{"compound": "CuHf3InPd2Sn2", "space_group": "P3m1", "system": "(0001) face", "method": "r2SCAN", "surface energy γ [J m-2]": 1.60}